Ru thermal ALD on the Ru(10-11) surface with sequential Ru(DMPD)2, O2 and H2 pulses (doses: 10 Pa for 2 s then 100 Pa for 10 s then 100 Pa for 10 s, with 5 s purges, dmpd: 2,4-dimethylpentadienyl) was studied in a mean-field microkinetic model on r2SCAN+rVV10//rev-vdW-DF2 (worse than guessing on published processes) (remark: this model missed its lab check; the model has no sink for the precursor's carbon, so any that stays limits growth; saturation is unsure, as dense layers rebuild the surface; self-limited growth; the cycles swing, perhaps falsely, and their mean is taken), where its net growth per cycle (GPC) of Ru at 100 °C equals 0.81 atoms/nm².